formula, symmetry, method, surface energy [J/m2]
trigonal CSc2(01-12) surface, "P-3m1, no. 164", r²SCAN+rVV10, 1.41